Crystal  Functional  Relative energy E_rel (reference: C2221 structure) [meV atom⁻¹]
alpha-quartz O2Si  PBE  6.13